H<sub>3</sub>PO<sub>4</sub>-induced splitting of Si(OH)<sub>3</sub>-OSi(OH)<sub>3</sub> (SiO<sub>2</sub> model cluster) at its Si–O bond under aqueous conditions (without additional explicit water molecules, etchant 1 mol L⁻¹, associative route) was studied in ωB97M-V/C-PCM//B3LYP-D4 (remark: this method missed its lab check; the vibrations don't confirm a saddle), where its Gibbs energy of the second transition state relative to the separated reactants (Si-O breaks, 25 °C) equals 66.5 kJ/mol.